{"formula": "Bi_Si at the PtSi(001)/Si(001) interface", "case": "0.84×10¹⁴ atoms/cm²", "xc": "HSE06", "remark": "the reference site may not be converged; an idealized interface; the same calculation in r2SCAN failed its lab check", "ΔE_seg (bulk Si → interface) [eV]": -1.38, "segregation energy from bulk PtSi [eV]": -2.23, "E(impurity in PtSi) − E(impurity in Si) [eV]": 0.85}
{"formula": "TiSi(101)/Si(001) interface with Ni substituted for Ti", "case": "1.69×10¹⁴ atoms/cm²", "xc": "r2SCAN", "remark": "another sort of site lies lower; a lone dopant may differ; an idealized interface; this method failed its lab check", "segregation energy from bulk TiSi [eV]": -0.22, "n-type SBH modulation by the interfacial dopant, relative to the undoped contact [eV]": 0.10}
{"formula": "B occupying the Si site at the junction of C49 TiSi2(010) with Si(001)", "case": "1.69×10¹⁴ atoms/cm²", "xc": "HSE06", "remark": "another sort of site lies lower; the contact is strongly strained; the reference site may not be converged; an idealized interface; the same calculation in r2SCAN failed its lab check", "ΔE_seg (bulk Si → interface) [eV]": -0.66, "interface segregation energy relative to bulk C49-TiSi2 [eV]": 0.52, "energy of the impurity in bulk C49-TiSi2 with respect to bulk silicon [eV]": -1.18}
{"formula": "As occupying the Si site at the junction of C49 TiSi2(131) with Si(111)", "case": "1.3×10¹⁴ atoms/cm²", "xc": "r2SCAN", "remark": "the reference site may not be converged; an idealized interface; this method failed its lab check", "ΔE_seg (bulk Si → interface) [eV]": -1.20, "interface segregation energy relative to bulk C49-TiSi2 [eV]": -1.28, "energy of the impurity in bulk C49-TiSi2 with respect to bulk silicon [eV]": 0.08}
{"formula": "substitutional P on Ge or Si sites at the Ge/Si(111) interface", "case": "1.95×10¹⁴ atoms/cm²", "xc": "HSE06", "ΔE_seg (bulk Si → interface) [eV]": 0.02, "ΔE_seg (bulk Ge → interface) [eV]": -0.31, "solute energy difference (germanium interior minus silicon interior) [eV]": 0.33}
{"formula": "Al- or Ga-site B at the Al0.5Ga0.5As-on-GaAs(001) interface", "case": "0.78×10¹⁴ atoms/cm²", "xc": "r2SCAN", "segregation energy from bulk GaAs [eV]": 0.00, "segregation energy from bulk Al0.5Ga0.5As [eV]": -0.05, "change in band lineup (Al0.5Ga0.5As minus GaAs) [eV]": 0.00}
{"formula": "Ni in place of Mo at the interface of MoSi2(110) on Si(001)", "case": "0.56×10¹⁴ per cm²", "xc": "r2SCAN", "remark": "another sort of site lies lower; an idealized interface; this method failed its lab check", "segregation energy from bulk MoSi2 [eV]": -1.30, "n-type SBH modulation by the interfacial dopant, relative to the undoped contact [eV]": 0.04}
{"formula": "Ge in place of Si at the interface of Mo(110) on 4H-SiC(0001)", "case": "1.22×10¹⁴ per cm²", "xc": "r2SCAN", "remark": "an idealized interface; this method failed its lab check on Si and Ge", "energy change on moving the dopant from bulk 4H-SiC to the interface [eV]": -0.41, "n-type SBH modulation by the interfacial dopant, relative to the undoped contact [eV]": 0.05}
{"formula": "F as an interstitial at the interface of TiC(111) on 4H-SiC(0001)", "case": "3.05×10¹⁴ per cm²", "xc": "r2SCAN", "remark": "the reference site may not be converged; a lone dopant may differ; an idealized interface; this method failed its lab check on Si and Ge", "energy change on moving the dopant from bulk 4H-SiC to the interface [eV]": -4.24, "segregation energy from bulk TiC [eV]": -1.68, "E_seg(from bulk 4H-SiC) − E_seg(from bulk TiC) [eV]": -2.56}
{"formula": "P_Si at the NiSi(001)/Si(001) interface", "case": "1.12×10¹⁴ atoms/cm²", "xc": "r2SCAN", "remark": "the contact is strongly strained; the reference site may not be converged; an idealized interface; this method failed its lab check", "ΔE_seg (bulk Si → interface) [eV]": -0.90, "segregation energy from bulk NiSi [eV]": -0.89, "E(impurity in NiSi) − E(impurity in Si) [eV]": -0.01}
{"formula": "Si_Ga or Si_In substitutional defect at the TiN(001)/In0.5Ga0.5As(001) interface", "case": "0.72×10¹⁴ atoms/cm²", "xc": "r2SCAN", "remark": "a nearly equal site gives another shift; an idealized interface; this method failed its lab check on Si and Ge", "segregation energy from bulk In0.5Ga0.5As [eV]": -0.51}
{"formula": "Pt substituting for Ni at the type-A NiSi2(111)/Si(111) interface", "case": "0.49×10¹⁴ atoms/cm²", "xc": "r2SCAN", "remark": "an idealized interface; this method failed its lab check", "segregation energy from bulk NiSi2 [eV]": -0.24, "n-type SBH modulation by the interfacial dopant, relative to the undoped contact [eV]": 0.00}
{"formula": "Al in place of Ga or In at the interface of In0.5Ga0.5As on InP(001)", "case": "1.43×10¹⁴ per cm²", "xc": "HSE06", "segregation energy from bulk InP [eV]": -0.02, "segregation energy from bulk In0.5Ga0.5As [eV]": -0.16, "partition energy E_part (in In0.5Ga0.5As − in InP) [eV]": 0.13, "change in band lineup (In0.5Ga0.5As minus InP) [eV]": 0.01}
{"formula": "La-for-Ti substitution at the TiSi2(010)/Si(001) interface, TiSi2 in the C54 phase", "case": "0.67×10¹⁴ atoms/cm²", "xc": "r2SCAN", "remark": "the contact is strongly strained; an idealized interface; this method failed its lab check", "segregation energy from bulk C54-TiSi2 [eV]": -2.55}
{"formula": "In in place of Ge or Si at the interface of Si0.75Ge0.25 on Si(110)", "case": "1.19×10¹⁴ per cm²", "xc": "HSE06", "remark": "the alloy is an ordered stand-in", "ΔE_seg (bulk Si → interface) [eV]": -0.13, "segregation energy from bulk Si0.75Ge0.25 [eV]": 0.02, "E(impurity in Si0.75Ge0.25) − E(impurity in Si) [eV]": -0.15}
{"formula": "Li as an interstitial at the interface of Ge on Si(001)", "case": "1.69×10¹⁴ per cm²", "xc": "r2SCAN", "ΔE_seg (bulk Si → interface) [eV]": 0.00, "ΔE_seg (bulk Ge → interface) [eV]": -0.10, "solute energy difference (germanium interior minus silicon interior) [eV]": 0.11}